| Formula | Symmetry | Method | Real part of the dielectric constant at a wavelength of 633 nm | Imaginary part of the dielectric function at 633 nm |
|---|---|---|---|---|
| Ir2Ni3La | Cmmm, #65 | r²SCAN | -9.0 | 30 |
| Sn4Cu4Zr3 | Immm, #71 | r²SCAN | 11 | 22 |